crystal & symmetry & system & method & remark & surface energy [J/m2] & lab value \\
\hline
Sr$_{2}$NiRh & No. 160 & (0001)-oriented surface & DFT (r2SCAN) & - & 0.25 & - \\
Mg$_{2}$VN$_{3}$ & No. 36 & (010)-oriented surface & DFT (r2SCAN) & - & 1.71 & - \\
Ca2MoO4 & Pbca & (100) surface & r2SCAN+U & - & 1.17 & - \\
Al$_{32}$Sb$_{16}$AsP$_{15}$ & No. 82 & (110)-oriented surface & DFT (r2SCAN) & - & 0.79 & - \\
Cs2Mg3SnP4 & Ibam & (001) surface & r2SCAN+rVV10 & may be polar & 0.87 & - \\
Zr$_{4}$SiAs & No. 124 & (001)-oriented surface & DFT (r2SCAN) & - & 1.92 & - \\
NaIrGe & No. 62 & (101)-oriented surface & DFT (r2SCAN) & - & 0.66 & - \\
Ba$_{2}$YPaO$_{6}$ & No. 225 & (111)-oriented surface & DFT (r2SCAN) & perhaps lowered by a distortion & 1.33 & - \\
FeAs$_{3}$O$_{9}$ & No. 9 & (110)-oriented surface & r2SCAN+U & may be polar & 0.72 & - \\
Ti$_{3}$MoRe$_{2}$ & No. 65 & (151)-oriented surface & DFT (r2SCAN) & - & 2.77 & - \\
GaAlSb2 & R3m & (11-20) surface & r2SCAN+rVV10 & - & 0.73 & - \\
Cs$_{6}$PdSn$_{2}$ & No. 166 & (0001)-oriented surface & DFT (r2SCAN) & - & 0.13 & - \\
La$_{3}$Ag$_{3}$Bi$_{4}$ & No. 220 & (111)-oriented surface & DFT (r2SCAN) & - & 0.86 & - \\
bcc Cr & - & (310)-oriented surface & DFT (r2SCAN) & - & 2.67 & Cr (Im-3m): mean surface energy 2.3 J/m² (solid-vapor, at the melting point) \\
PdV$_{2}$O$_{6}$ & No. 2 & (100)-oriented surface & DFT (r2SCAN) & - & 0.68 & - \\
CsCuO & I4/mmm & (110) surface & DFT (r2SCAN) & - & 0.21 & - \\
Bi$_{3}$CuNb$_{12}$O$_{36}$ & No. 1 & (100)-oriented surface & DFT (r2SCAN) & may be polar & 0.63 & - \\
ScHfNb2C4 & R3m & (01-18) surface & DFT (r2SCAN) & - & 1.57 & - \\
stannite-type Cu$_{2}$ZnGeTe$_{4}$ & - & (112)-oriented surface & DFT (r2SCAN) & - & 0.39 & - \\
Zr$_{4}$N & No. 64 & (110)-oriented surface & DFT (r2SCAN) & - & 2.06 & - \\
Ba8La15TiO32 & C2/m & (001) surface & DFT (r2SCAN) & may be polar & 0.70 & - \\
Tl$_{2}$HgSiTe$_{4}$ & No. 121 & (110)-oriented surface & r2SCAN+rVV10 & may be polar & 0.54 & - \\
tetradymite (Bi$_{2}$Te$_{2}$S) & No. 166 & (0001)-oriented surface & r2SCAN+D4 & - & 0.12 & - \\
Mg$_{2}$Si$_{2}$As$_{3}$P & No. 5 & (210)-oriented surface & DFT (r2SCAN) & - & 0.79 & - \\
Cd$_{4}$SeS$_{3}$ & No. 215 & (110)-oriented surface & DFT (r2SCAN) & - & 0.43 & - \\
AuZr$_{15}$O$_{32}$ & No. 121 & (101)-oriented surface & DFT (r2SCAN) & - & 1.41 & - \\
Y2ZrN & Immm & (103) surface & r2SCAN+rVV10 & - & 1.39 & - \\
Ce2O2Te & I4/mmm & (102) surface & DFT (r2SCAN) & - & 0.72 & - \\
Mn2Ga2Sn & C2/m & (310) surface & DFT (r2SCAN) & - & 0.76 & - \\
YMgAu & No. 189 & (10$\bar{1}$1)-oriented surface & DFT (r2SCAN) & - & 1.19 & - \\
Pd3S8 & R-3 & (10-11) surface & DFT (r2SCAN) & - & 0.31 & - \\
Mn3Nb6O11 & P-3m1 & (0001) surface & DFT (r2SCAN) & may be polar & 1.21 & - \\